Simulation summary

TiZr2TaSe8 (C2/m) (-1.5% biaxial strain in the (100) plane) was studied in PBE+D3(BJ), where its first-shell Se bond distance (max.) equals 2.655 angstrom and its strain perpendicular to the (100) plane equals 0.577 %.
Within DFT-r2SCAN, RbBSe3 (#14) (biaxially strained by +1.6% in the (100) plane) is found to have a first-shell Se bond distance (max.) of 2.091 angstrom and a strain perpendicular to the (100) plane of -1.015 %.
Within DFT-r2SCAN, Cd4SSe2Te (#6) (biaxially strained by +2% in the (001) plane) is found to have a first-shell Se bond distance (max.) of 2.709 angstrom and a strain perpendicular to the (001) plane of -2.156 %.
Within rev-vdW-DF2, FeCuSeTe (#25) (biaxially strained by +0.8% in the (001) plane) is found to have a first-shell Se bond distance (max.) of 2.427 angstrom and a strain perpendicular to the (001) plane of -0.707 %.